Calculated properties

## amorphous InGaZnO4 (cooled at 3 K/ps), In atom (bonded to 6 O; 3.19 Å from the defect) at interstitial H (charge -1; as a hydroxyl; nearest metals Ga at 2.4 Å, In at 2.5 Å, In at 2.8 Å, In at 3.2 Å and Zn at 3.3 Å)
LAK on r2SCAN geometries results
remark: such values missed their lab check, which had only other elements; a learned potential made the glass; it may ionize in a larger cell; metals trap two of the electrons, and in HSE06 such forms are almost never as stable as charge +1; includes a lasting rearrangement of the glass; the sign means little, as η is near 1
¹¹⁵In C_Q: -123 MHz